DFT results

MgLuY (I4mm, no. 107) was studied in BEEF-vdW (remark: doubtful: the average over energy may be far from the value at the Fermi level itself, and can even change the other way), where its density of states within about 0.2 eV of the Fermi energy equals 1.581 states/eV per atom.
Within HSE12, WV₃C₄ (P6̄m2, no. 187) is found to have a density of states within about 0.2 eV of the Fermi energy of 0.428 states/eV per atom.
Within r2SCAN+rVV10, MgGaP (P4/nmm, no. 129) is found to have a density of states within about 0.2 eV of the Fermi energy of 0.358 states/eV per atom.
Zr₄CuGaC₂ (P6̄m2, no. 187) was studied in DFT-PBEsol, where its density of states within about 0.2 eV of the Fermi energy equals 0.574 states/eV per atom.